1. Zr(NEtMe)4 adsorbed on bare Ti(0001), coverage 0.64 per nm², intact: rev-vdW-DF2 (remark: the same calculation in r2SCAN+rVV10 missed its lab check; at best metastable, as a reacted form is lower in r2SCAN+rVV10) adsorption energy E_ads (negative = exothermic) -3.61 eV
2. AlMe2Cl adsorbed on bare diamond(100), with symmetric dimers (2×1), coverage 0.99 per nm², intact: ωB97M-V//r2SCAN+rVV10 (remark: the same calculation in r2SCAN+rVV10 missed its lab check; partly dissociated, with a bond stretched by over 18%; counts from the monomer, though the vapour can be largely dimers; at best metastable, as a reacted form is lower in r2SCAN+rVV10) adsorption energy E_ads (negative = exothermic) -1.44 eV
3. acetic acid adsorbed on clean Ag(111), coverage 0.87 per nm², intact: rev-vdW-DF2 (remark: the same calculation in r2SCAN+rVV10 missed its lab check) adsorption energy E_ads (negative = exothermic) -0.38 eV
4. SiMe4 adsorbed on bare hexagonal La2O3(0001), coverage 0.83 per nm², intact: HSE06-D3//r2SCAN+rVV10 (remark: not checked against measurements) adsorption energy E_ads (negative = exothermic) -0.68 eV
5. ZrCl4 on the clean zb-ZnS(110) surface, coverage 0.82 per nm², intact: r2SCAN+rVV10 (remark: this method missed its lab check) adsorption energy E_ads (negative = exothermic) -1.36 eV
6. HCOOH(ads) on Mo(321) precovered with cyclopentadienyl (Cp) groups at 2.4 per nm², 1.67 nm² cell: optB88-vdW//rev-vdW-DF2 (remark: the same calculation in rev-vdW-DF2 missed its lab check on clean surfaces; the layer has a lower arrangement that the search missed) E_ads (negative if bound) -1.73 eV
7. ZrCl4/(2×2)-O/Pt(111) with a quarter monolayer of fcc-site O, coverage 0.94 per nm², intact: r2SCAN+rVV10 (remark: not checked against measurements; a bond of the surface opens) adsorption energy E_ads (negative = exothermic) -2.18 eV
8. enol form of acetylacetone adsorbed on the clean IrO2(110) surface, coverage 0.83 per nm², intact: rev-vdW-DF2 (remark: the same calculation in r2SCAN+rVV10 missed its lab check; the thin slab distorts; at best metastable, as a reacted form is lower in r2SCAN+rVV10) adsorption energy E_ads (negative = exothermic) -3.12 eV
9. Si(OEt)4 adsorbed on bare GaAs(110), coverage 0.74 per nm², intact: RPBE-D3//r2SCAN+rVV10 (remark: the same calculation in r2SCAN+rVV10 missed its lab check) adsorption energy E_ads (negative = exothermic) -0.85 eV
10. Co(iPr-dad)2 adsorbed on Co/Si-terminated CoSi(100) precovered with 1.9 N(CH3)2 per nm², 1.56 nm² cell, iPr-dad: 1,4-diisopropyl-1,4-diazabutadiene: RPBE//rev-vdW-DF2 (remark: the same calculation in rev-vdW-DF2 missed its lab check on clean surfaces) E_ads (negative if bound) 2.31 eV, change in adsorbate binding energy from the clean surface (positive = weakened, negative = strengthened) 1.56 eV
11. NH3 adsorbed on Ir(211) precovered with 1.6 acac per nm², 1.82 nm² cell, acac: acetylacetonate: rev-vdW-DF2 (remark: this method missed its lab check on clean surfaces; the layer rearranges into a lower form than its reference; the search may have missed a lower arrangement of the layer) E_ads (negative if bound) -1.46 eV
12. H2O* on cod-precovered Ru(0001) (1.3 cod/nm²), 1.59 nm² cell, cod: 1,5-cyclooctadiene: rev-vdW-DF2 (remark: this method missed its lab check on clean surfaces) E_ads (negative if bound) -0.51 eV